Q: What does DFT-HSE06 give for Li in an interstitial position in alpha-quartz SiO2 (No. 154) (charge 0, spin 1/2, about C1 symmetry, nucleus: O with 2 Si at 1.60 to 1.61 Å, 3.46 Å from the atom with the most spin) (remark: this charge is never the stable one; its structure isn't quite that of the measured centre)?
A: The isotropic ¹⁷O hyperfine constant A_iso is -19.0 MHz, the b(¹⁷O) in A∥ = a + 2b is -1.39 MHz, the nuclear quadrupole coupling constant of ¹⁷O is -5.51 MHz, the quadrupole asymmetry parameter is 0.11, the net unpaired spin inside the atomic Voronoi polyhedron is 0.036 electrons and the s contribution to the site's PAW-sphere spin magnetisation is 0.002 electrons.